{"compound": "Li2CrO3", "space_group": "No. 15", "method": "r2SCAN+U", "D_calc [g/cm^3]": 3.19, "formation energy ΔEcp relative to the most competing phases [meV per atom]": 3}
{"compound": "Li3Al2Nb3O12", "space_group": "No. 146", "method": "r²SCAN", "D_calc [g/cm^3]": 4.54, "formation energy ΔEcp relative to the most competing phases [meV per atom]": 47, "cohesive energy of the solid [eV/atom]": 6.15}
{"compound": "Ta2WRu", "space_group": "No. 123", "method": "r²SCAN", "D_calc [g/cm^3]": 16.51, "formation energy ΔEcp relative to the most competing phases [meV per atom]": -22, "cohesive energy of the solid [eV/atom]": 7.87, "D(EF) [per eV per atom]": 0.31}
{"compound": "BiTaOF6", "space_group": "P21", "method": "r²SCAN", "D_calc [g/cm^3]": 6.09, "formation energy ΔEcp relative to the most competing phases [meV per atom]": 35, "cohesive energy of the solid [eV/atom]": 5.06}